amorphous ternary oxide containing indium and gallium in a mole ratio of 1 to 5, O atom (neighbours Ga at 1.82 Å (which has 4 O), Ga at 1.86 Å (5 O), Ga at 2.10 Å (5 O); 2.21 Å from the defect) at an O vacancy (charge +2; the missing O was bonded to 3 Ga; nearest metals Ga at 2.0 Å, Ga at 2.0 Å, Ga at 2.3 Å, Ga at 2.8 Å and Ga at 3.0 Å) | LAK ΔSCF on r2SCAN geometries (remark: not checked against measurements; a learned potential made the glass; without the cell's charged background, about 0.2 eV higher per unit of positive charge) | O 1s core-level shift (CLS) from the mean O binding energy in the pristine film 0.49 eV
a-Al2O3 on a-InGaZn4O7, O atom (bonded to 2 Al at 1.79 to 1.81 Å and 1 Zn at 1.92 Å; bonded to the added Zn; 5.2 Å into the amorphous Al2O3 from the interface) at Zn on Al's site (charge -1; 5.2 Å into the amorphous Al2O3 from the interface) in a stack | PBEsol ΔSCF on HSE06 geometries (remark: atoms' shifts narrowly missed their lab check; one small model of the interface) | O 1s binding energy shift relative to the average inside the defect-free amorphous Al2O3 -0.61 eV | initial-state term of the O 1s XPS chemical shift, measured from the mean peak position within the amorphous Al2O3 layer of the model without the defect -0.40 eV | final-state relaxation component of the oxygen 1s photoemission shift from the average line inside the amorphous Al2O3 before the defect is introduced -0.21 eV
a-Al2O3 on a-In3GaZn2O8, O atom (bonded to 3 Al at 1.79 to 1.92 Å; 2.7 Å from the defect's centre; 5.4 Å into the amorphous Al2O3 from the other interface) at an O vacancy with added F (charge +1; 5.1 Å into the amorphous Al2O3 from the interface) in a stack | HSE06 ΔSCF (remark: atoms' shifts narrowly missed their lab check; one small model of the interface) | O 1s core-level shift relative to the same atom in the defect-free structure 0.83 eV
amorphous ternary oxide containing gallium and zinc in a mole ratio of 1 to 5, O atom (neighbours Ga at 1.87 Å (which has 4 O), Zn at 1.91 Å (4 O), Zn at 2.02 Å (5 O); 2.56 Å from the defect) at an O vacancy with one H 2.5 Å away (charge -1; as H on metal; the missing O was bonded to 1 Ga and 3 Zn; the metals nearest to the vacant site are Ga at 1.6 Å, Zn at 1.6 Å, Zn at 1.7 Å, Zn at 2.5 Å and Ga at 3.2 Å) | LAK ΔSCF on r2SCAN geometries (remark: not checked against measurements; a learned potential made the glass; metals trap two of the electrons, and in HSE06 such forms are almost never as stable as charge +1; without the cell's charged background, about 0.2 eV higher per unit of positive charge) | O 1s core-level shift (CLS) from the mean O binding energy in the pristine film -1.17 eV
amorphous In-Ga-Zn-O (In:Ga:Zn = 2:1:3), O atom (of a hydroxyl; neighbours Ga at 1.89 Å (which has 5 O), Zn at 1.95 Å (4 O); H at 0.985 Å; 0.99 Å from the defect) at interstitial H (charge -1; as a hydroxyl; nearest metals Zn at 2.4 Å, Zn at 2.5 Å, Ga at 2.5 Å, In at 2.8 Å and Ga at 3.0 Å) | LAK ΔSCF on r2SCAN geometries (remark: a learned potential made the glass; metals trap two of the electrons, and in HSE06 such forms are almost never as stable as charge +1; includes a lasting rearrangement of the glass; without the cell's charged background, about 0.2 eV higher per unit of positive charge) | O 1s core-level shift (CLS) from the mean O binding energy in the pristine film 1.08 eV
uncovered (111) face of copper, O atom (bonded to 3 Cu of the surface) of the adsorbed product of the step OH* → O* + H* (earlier: OH is adsorbed alone), adsorbed at a surface density of 1.14 × 10¹⁴ per cm² | RPBE ΔSCF on r2SCAN+rVV10 geometries (remark: not checked against measurements; the product may have lower forms) | shift in O 1s core ionisation energy (binding energy plus adsorbate-free surface work function) relative to oxygen attached to 2 H in H2O gas -6.50 eV
sandwich of non-crystalline Al2O3 between TaN(001) slabs (oxygen content raised by 4.8 atoms per nm²), O atom (bonded to 1 Si at 1.69 Å, 1 Al at 1.84 Å and 1 Ta at 2.23 Å; bonded to the added Si; 2.1 Å into the amorphous Al2O3 from the electrode's outer plane) at Si on Al's site (2.9 Å into the amorphous Al2O3 from the electrode's outer plane) in a stack | LAK ΔSCF on r2SCAN geometries (remark: atoms' shifts narrowly missed their lab check; one small model of the interface; the stack has a lower, rebuilt form) | O 1s core-level shift relative to the same atom in the defect-free structure 0.92 eV
hydroxylated hexagonal La2O3(0001), with 10.0 OH per nm², O atom (in AlClHO; bonded to H and Al; accepting an H bond from O) of the adsorbed product of the step O-AlCl2* + H2O → O-AlCl(OH)* + HCl (earlier: AlCl3 monomer binds at O-H and loses Cl as HCl), coverage 0.83 per nm² | PBEsol ΔSCF on r2SCAN+rVV10 geometries (remark: not checked against measurements; one of several forms of this termination; the surface is metastable, as it has a lower form; the product may have lower forms; a little less sure, as it converged slowly) | XPS chemical shift of O 1s vs. O bonded to 2 H in H2O(g) -4.27 eV
a-HfO2 on a-InGaZn4O7, O atom (bonded to 1 Ga at 1.97 Å, 2 Zn at 1.98 to 2.06 Å and 1 In at 2.14 Å; 2.6 Å from the defect's centre; 3.5 Å into the amorphous InGaZn4O7 from the interface) at an O vacancy (charge 0; 2.7 Å into the amorphous InGaZn4O7 from the interface) in a stack | r2SCAN ΔSCF on HSE06 geometries (remark: atoms' shifts narrowly missed their lab check; one small model of the interface) | O 1s core-level shift relative to the same atom in the defect-free structure -0.33 eV
amorphous In-Ga-Zn-O (In:Ga:Zn = 4:1:1), O atom (of a hydroxyl; neighbours In at 2.14 Å (which has 6 O), In at 2.21 Å (5 O); H at 0.985 Å; 0.99 Å from the defect) at interstitial H (charge -1; as a hydroxyl; nearest metals In at 2.6 Å, In at 2.7 Å, In at 2.7 Å, In at 3.0 Å and In at 3.1 Å) | r2SCAN ΔSCF (remark: a learned potential made the glass; it may ionize in a larger cell; metals trap two of the electrons, and in HSE06 such forms are almost never as stable as charge +1; without the cell's charged background, about 0.2 eV higher per unit of positive charge) | O 1s core-level shift (CLS) from the mean O binding energy in the pristine film 0.86 eV
clean anatase TiO2(101), O atom (bonded to C; one of 4 alike) of intact adsorbed Mo(CO)6, adsorbed at a surface density of 0.86 × 10¹⁴ per cm² | r2SCAN ΔSCF on r2SCAN+rVV10 geometries (remark: not checked against measurements) | core-level O 1s binding-energy shift relative to O bonded to C in gaseous hexacarbonylmolybdenum -0.27 eV | initial-state part of the O 1s shift (relative to O bonded to C in gaseous hexacarbonylmolybdenum) 0.74 eV | final-state (screening) part of the O 1s shift (relative to O bonded to C in gaseous hexacarbonylmolybdenum) -1.01 eV
non-crystalline Al2O3 on the (-201) plane of beta-phase Ga2O3, O atom (bonded to 3 Al at 1.75 to 1.89 Å; 4.4 Å from the defect's centre; 1.0 Å into the amorphous Al2O3 from the interface) at an O vacancy (charge +2; 1.0 Å into the amorphous Al2O3 from the interface) in a stack | r2SCAN ΔSCF on HSE06 geometries (remark: atoms' shifts narrowly missed their lab check; one small model of the interface; the glass has partly ordered; includes this model's interface dipole) | shift in O 1s binding energy relative to the average O 1s line in pristine β-Ga2O3 1.27 eV
amorphous SiO2 on amorphous InGaZnO4, O atom (bonded to 1 H at 0.96 Å and 2 In at 2.10 to 2.19 Å; bonded to the added H; 4.0 Å into the amorphous InGaZnO4 from the interface) at an O vacancy with added 2 H (charge +4; 6.0 Å into the amorphous InGaZnO4 from the interface) in a stack | HSE06 ΔSCF (remark: atoms' shifts narrowly missed their lab check; one small model of the interface; includes a wider rearrangement of the stack; an unsure alignment; the passivant doesn't stay bonded at the defect) | O 1s binding energy shift relative to the average inside the defect-free amorphous InGaZnO4 2.11 eV
Al2O3 film on the GaN(0001) substrate, O atom (bonded to 1 H at 0.97 Å and 2 Al at 1.81 to 1.89 Å; bonded to the added H; 3.1 Å into the amorphous Al2O3 from the interface at the Ga face (0001) of GaN) at an O vacancy with added H (charge +3; 2.7 Å into the amorphous Al2O3 from the interface at the Ga face (0001) of GaN) in a stack | r2SCAN ΔSCF on HSE06 geometries (remark: atoms' shifts narrowly missed their lab check; one small model of the interface; the glass has partly ordered; includes a wider rearrangement of the stack; atoms move off their sites; the passivant doesn't stay bonded at the defect) | O 1s core-level shift relative to the same atom in the defect-free structure 3.90 eV
amorphous In-Zn oxide (In:Zn = 5:1), O atom (neighbours Zn at 2.04 Å (which has 4 O), In at 2.07 Å (5 O), In at 2.16 Å (6 O), In at 2.52 Å (6 O); 2.38 Å from the defect) at an O vacancy (charge +2; the missing O was bonded to 4 In; nearest metals In at 2.4 Å, In at 2.4 Å, In at 2.5 Å, In at 2.6 Å and Zn at 3.7 Å) | LAK ΔSCF on r2SCAN geometries (remark: not checked against measurements; a learned potential made the glass; without the cell's charged background, about 0.2 eV higher per unit of positive charge) | O 1s core-level shift (CLS) from the mean O binding energy in the pristine film 0.04 eV
gaseous acetaldehyde (MeCHO), O atom (bonded to C), free gas-phase molecule | CCSD(T) with a fixed core hole on r2SCAN+rVV10 geometries | XPS chemical shift of O 1s vs. O bonded to 2 H in H2O(g) -1.22 eV